crystal; system; method; remark; dissociation energy at 0 K [eV]
gas-phase dissociation C5F10O⁺ → CF3C(O)C(CF3)2⁺ (as loosely held pieces) + F; parent molecule: perfluoro(3-methyl-2-butanone); ωB97M-V//ωB97X-D3(BJ); not checked against measurements; 0.99
reaction HfCl(NH3)⁺(g) → HfCl(g) + NH3⁺(g); -; ωB97M-V//ωB97X-D3(BJ); "not checked against measurements; spin-contaminated"; 5.38
gas-phase dissociation guan⁻ → (CH3)2CHNC(N(CH3)2)NC(CH3)2⁻ + H; parent molecule: the neutral radical of the N,N'-diisopropyl-2-dimethylamidoguanidinato ligand; ωB97M-V//ωB97X-D3(BJ); not checked against measurements; 3.48
gas-phase dissociation ZrCpCl⁻ → ZrCp + Cl⁻; -; ωB97M-V//ωB97X-D3(BJ); "not checked against measurements; a ground state's spin is unsure"; 2.73
the gas-phase dissociation InMe(CF3)⁺ → In(CF3) + CH3⁺; -; ωB97M-V//ωB97X-D3(BJ); not checked against measurements; 3.92
the gas-phase dissociation Sn(NHMe)4⁺ → Sn(NHMe)3 + NHMe⁺ (rearranged); -; ωB97M-V//ωB97X-D3(BJ); not checked against measurements; 1.14
gas-phase dissociation GaEt2Cl⁻ → GaEt2 + Cl⁻; -; ωB97M-V//ωB97X-D3(BJ); not checked against measurements; 1.62
TeI⁻ + I dissociation channel of isolated TeI2⁻; -; ωB97M-V//ωB97X-D3(BJ); not checked against measurements; 1.67